RuHfTe (No. 216) by r2SCAN -> Te 5p orbital occupancy per atom 4.1, occupied Te 5p band center relative to the valence band maximum -4.69 eV